Simulation summary

Formula, Symmetry, System, Theory, Remark, Result
orthorhombic La₂Ga₃Ge, #25, -, PET-MAD-S 1.6 (machine-learned potential), -, atomic volume 23.4 A^3/atom
monoclinic TiMo₂SnS₈, #10, -, HSE06+D3(BJ), -, atomic volume 18.9 A^3/atom
antiperovskite tetracobalt nitride, -, "+2.4% biaxial strain in the (001) plane, other dimensions held", rVV10, -, magnetic moment per atom 1.28 μB per atom
Ta2ZrN3, Ima2, -, DFT (PBEsol), -, formation energy per atom -1.48 eV/atom
NiRu2, P-3m1, -, SevenNet-l3i5 (machine-learned potential), -, bulk modulus B 214 GPa
trigonal In₄N₂PSb, #156, -, GAM, without LO-TO splitting, top zone-centre optical mode 468 cm-1
cubic Ba₂ScHfO₆, #225, -, DFT (r2SCAN), without LO-TO splitting, top zone-centre optical mode 759 cm-1
trigonal In₅AlAs₃P₃, #156, -, vdW-DF3-opt2, -, formation energy per atom -0.23 eV/atom
CuAu-I GaAlAs₂, -, -, DFT (r2SCAN), -, energy difference ΔE with respect to the R3m phase 1.40 meV per atom
orthorhombic LiMgInO₃, #44, -, DFT (PBEsol), -, VRH shear modulus G 82.63 GPa; Young's modulus (Voigt–Reuss–Hill average) 205.4 GPa; ν_VRH 0.243; longitudinal wave velocity of the polycrystalline aggregate 6.817 km/s; vt (polycrystal) 3.971 km/s
cubic InGa₇Sb₈, #216, -, hybrid DFT (HSE06), -, calculated band gap Eg 0.56 eV
orthorhombic TiMo₂Si₆, #21, -, r2SCAN+SOC, -, atomic volume 13.5 A^3/atom